Calculated properties

Calculations on bis(tert-butylimido)bis(dimethylamido)molybdenum adsorbed on a full inhibitor layer of aniline (bound by aniline → C6H6N* + ½ H2; 2.0 per nm²) on clean W(110) (in-plane cell area 1.48 nm², pressure of the gas 10 Pa) with transition-state theory on rev-vdW-DF2//r²SCAN+rVV10 (remark: not checked against measurements; with estimated vibrations) yield a log10 of the fractional coverage of physisorbed or chemisorbed intact molecules in equilibrium with the gas at 250 °C, not counting reactions of -7.5.
With transition-state theory on HSE06-D3(BJ)//r²SCAN+rVV10, we obtain for MoCl5 adsorbed on SiO$_2$(101) (α-cristobalite, NH$_2$ coverage 4.9 nm⁻²) (in-plane cell area 1.63 nm², pressure of the gas 10 Pa) (remark: not checked against measurements; the slab has a lower form; the surface is metastable, as it has a lower form) a log10 of the fractional coverage of physisorbed or chemisorbed intact molecules in equilibrium with the gas at 250 °C, not counting reactions of 0.0.